InGaZnO4 in the amorphous phase, O atom (bonded to 3 In and 1 Ga at 1.83 to 2.27 Å), no defects, quench #5 | LAK on r²SCAN geometries (remark: such values missed their lab check; a learned potential made the glass) | ¹⁷O NMR quadrupolar coupling parameter C_Q: -2.06 MHz